First-principles data

ZrSi<sub>3</sub>C<sub>2</sub>Ge<sub>2</sub> in P3m1, No. 156; revPBE; average DOS within approximately ±0.2 eV of the Fermi level: 0.292 states/eV per atom